| compound | symmetry | system | theory | remark | result |
|---|---|---|---|---|---|
| tetragonal Zr<sub>2</sub>PtSi<sub>2</sub> | P4/mbm | (100) facet, 9.5 Å thick film | HSE | - | computed band gap 0.00 eV |
| V2TaNb2C5 | C2/m | (100) surface, 13.3 Å film | r²SCAN | - | near-Fermi-level density of states (DOS, window half-width ≈ 0.2 eV) 0.345 states/eV per atom |
| cubic Mn<sub>2</sub>ZnGa | Fm-3m | (110) facet, 4.1 Å thick film | HSE | doubtful | spin polarisation of the electronic states near the Fermi level -30.63 % |
| tetragonal Ir<sub>3</sub>InAl<sub>2</sub> | P4/mmm | (110) facet, 10.5 Å thick film | WC | doubtful: it includes the strain energy of another functional's geometry | specific surface energy 2.01 J m-2 |
| tetragonal Ca<sub>2</sub>PtPd<sub>3</sub>Si<sub>4</sub> | P-4m2 | - | HSE | - | near-Fermi-level density of states (DOS, window half-width ≈ 0.4 eV) 0.367 states/eV per atom |
| monoclinic Ba<sub>2</sub>GaTe<sub>4</sub> | P2<sub>1</sub>/m | - | HSE | doubtful | near-Fermi-level density of states (DOS, window half-width ≈ 0.4 eV) 0.016 states/eV per atom |
| La2SSe2 | Cmcm | - | vdW-DF-cx | - | computed band gap 0.61 eV |
| hexagonal Mo<sub>2</sub>CSi | P-6m2 | (11-20) facet, 8.9 Å thick film | LDA | - | E<sub>vac</sub> − E<sub>F</sub> 4.50 eV |